Calculated properties

At the GGA-PBE level, SrU2Se4 in I-42d shows a formation energy of -1.36 eV per atom. According to r2SCAN+D4, PH2Cl2 in P1, #1 has a formation energy of -0.47 eV per atom. According to r2SCAN+rVV10, LiMnVO4 in Cmcm, #63 has a formation energy of -2.47 eV per atom. According to r²SCAN, In6ReO12 in R-3, #148 has a formation energy of -1.79 eV per atom.